DFT results

r2SCAN+U predicts that Co₂FeO₄ (space group P4₁22) has a mean Bader basin volume (Co) of 9.1 Å³, a mean Bader basin volume (Fe) of 7.5 Å³ and a mean Bader basin volume (O) of 11.2 Å³.